First-principles data

crystal; space group; system; functional; remark; result
LiRbTe; P4/nmm, no. 129; neutral interstitial H atom, cell size N_atoms = 48; r²SCAN+D3(BJ); -; "total spin magnetic moment of the cell 1 μ_B; maximum atom-resolved spin moment 0.600 μ_B"
beta-Ga2Se3; Cc; Ti substituting for Ga (site 2 of 2), 1 in 12; CAM-B3LYP; -; "theoretical occupied-unoccupied gap 4.763 eV; total spin magnetic moment of the cell 1 μ_B; maximum atom-resolved spin moment 0.863 μ_B"
CuPt3CaBa; R3m, no. 160; -; r²SCAN+SOC; -; "average DOS within approximately ±0.4 eV of the Fermi level 0.454 states/eV per atom; ΔE_mix vs. R-3m Ca2Pt3Cu and R-3m Ba2Pt3Cu 44.81 meV per atom"
SnIr; P-3m1, no. 164; Hf replacing Sn, substitution level 1/18; r2SCAN meta-GGA; -; "unit-cell parameter a 3.992 angstrom; lattice constant c 5.635 angstrom; average distance from the impurity site to the 6 nearest atoms 2.724 angstrom; relative change in mean atomic volume 0.142 %"
TiTaMoRh; F-43m; (110) surface, 4.4 Å film; HSE06 hybrid DFT; -; work function Φ 4.35 eV
Sr2HFCl2; P-4m2; Se substituting for Cl, 1 in 16; r2SCAN meta-GGA; -; "theoretical widest gap in the density of states around E_F 3.639 eV; theoretical occupied-unoccupied gap 0.643 eV"
Ni2Pt5Co2Fe; P4/mmm, no. 123; -; GGA-PBEsol; -; "unit-cell parameter a 2.672 angstrom; lattice constant c 18.22 angstrom; crystal density 16.17 g/cm³; average distance from each atom to its closest neighbor 2.614 angstrom; shortest interatomic distance 2.602 angstrom"
Ta2Ni3; P4/nmm; (100) surface, 6.3 Å film; EAM (force field); -; specific surface energy 2.18 J/m2
ordered Hg0.2Zn0.8S0.6Te0.4; R3m, no. 160; -; GGA-PBEsol; -; lowest zone-centre optic mode frequency (negative when imaginary) 25.66 cm^-1
CoRh2Ru; P4/mmm, no. 123; neutral Rh antisite on the Ru site, supercell size: 32 atoms, reference: pure elements; GGA-PBEsol; -; formation energy -0.07 eV
BiRhBaO6; P312, no. 149; -; DFT-LDA; -; maximum atom-resolved spin moment 0.934 μ_B
(11-20)-oriented BiNiTe surface; P3m1, no. 156; slab thickness = 4.0 Å; r²SCAN+rVV10; -; work function Φ 4.69 eV
Mg2ZrRh4Ge; P4/mmm; -; r2SCAN meta-GGA; -; "unit-cell parameter a 4.323 angstrom; lattice constant c 6.410 angstrom"
Mg8Rh2Au; C2/m; (001) surface, 6.2 Å film; GGA-PBEsol; -; work function Φ 3.38 eV
(101)-oriented AlPd3 surface; I4/mcm, no. 140; slab thickness = 4.4 Å; r2SCAN meta-GGA; -; average DOS within approximately ±0.2 eV of the Fermi level 0.491 states/eV per atom
Zn4YMg; P6/mmm, no. 191; -; r²SCAN+D3(BJ); -; average DOS within approximately ±0.4 eV of the Fermi level 0.443 states/eV per atom
(100)-oriented MnSr2O3F surface; P4/nmm, no. 129; slab thickness = 3.8 Å; GGA-PBEsol; not the ground state; maximum atom-resolved spin moment 3.106 μ_B
(010)-oriented Ag3Au2 surface; Immm, no. 71; slab thickness = 4.1 Å; GGA-PBEsol; doubtful; work function Φ 4.85 eV
Al2BiLaO6; Imm2, no. 44; P replacing O (site 2 of 3), dopant: P, 16.7%; TASK; doubtful; "total spin magnetic moment of the cell 0.028 μ_B; maximum atom-resolved spin moment 0.009 μ_B"
HfMnIr2; Fm-3m; -; r²SCAN+rVV10; -; "average DOS within approximately ±0.2 eV of the Fermi level 0.221 states/eV per atom; Fermi-surface average of v_F 4.504 10⁵ m/s; spin polarisation in the vicinity of the Fermi level 70.85 %; maximum atom-resolved spin moment 4.140 μ_B"
In4AlP3SbAs; Cm; -; r2SCAN meta-GGA; -; "direction-averaged hole mass m_h (harmonic mean) 0.328 m₀; ΔE_mix vs. Imm2 In4AlP3As2 and Imm2 In4AlP3Sb2 3.265 meV per atom"
(100)-oriented gamma-TeO2 surface; P212121, no. 19; slab thickness = 10.7 Å; DFT-LDA; doubtful: it includes the strain energy of another functional's geometry; specific surface energy 0.74 J/m2
Sn6Te4Se; C2, no. 5; -; PET-OMAD-S (machine-learned potential); -; formation energy from the elements -0.21 eV/atom
NiFe2Te2; Ibam, no. 72; -; HSE06+D3(BJ); -; net magnetic moment μ 1.56 μB per atom